DFT results

According to r²SCAN+rVV10, NF₃ on fluorinated cubic bixbyite Y₂O₃(111) with F_br at 3.1 nm⁻² (coverage 0.52 per nm², intact) (remark: at best metastable, as a reacted form is lower in r2SCAN+rVV10) has a shortest bond from adsorbate N to surface Y of 2.97 angstrom, a shortest bond from adsorbate F to surface Y of 2.83 angstrom and a maximum change in F–N bond length upon adsorption of -0.031 angstrom.